Simulation summary

formula, case, method, remark, result
clean AlAs(001)-c(4×4)β, "reaction PH2C(CH3)3(g) → PHC(CH3)3* + H* (dissociative adsorption) at the two atoms of one dimer (bare As and bare As), the dimer is the middle one of its block, 1.28 nm² cell", r²SCAN+rVV10, other bonds change too, zero-point correction to the overall reaction energy from separated reactants to product -0.04 eV
bare GaP(110) surface, "etch step *GaF + HF(g) → *GaF-F + H (on 1 P) (HF splitting its H-F bond; once the site has reacted with 1 HF), 1.25 nm^2 surface supercell", r²SCAN+rVV10, other bonds change too; the product isn't quite the equation's, difference in zero-point vibrational energy between the product and the separated reactants 0.02 eV
amorphous Nb2O5, "reaction Nb-O + HBr → Nb-Br + H-O of one molecule with one Nb-O bond, at one 3.39 Å bond picked for a low transition state, with the attacked Nb bonded to 5 O, and the leaving O to 2 Nb at angles of 113° and 134° to the bond", r²SCAN+rVV10, a learned potential made the glass; other bonds change too; the molecule falls apart with no barrier; the attacked bond doesn't fully break; counted from a lower form of the glass, ZPE correction to the reaction energy (from the gas-phase molecule and pristine glass) 0.15 eV
"hydroxylated monoclinic HfO2(-111), with 2.3 terminal OH, 2.3 bridging OH and 2.3 H2O per nm²", "reaction O-H* + Si2Cl6 → O-Si(SiCl3)Cl2* + HCl (first ligand exchange; SiCl3 = trichlorosilyl), 1.31 nm² cell", r²SCAN+rVV10, other bonds change too, "zero-point vibrational energy (ZPVE) correction to the energy of reaction, from separated reactants to separated products -0.12 eV"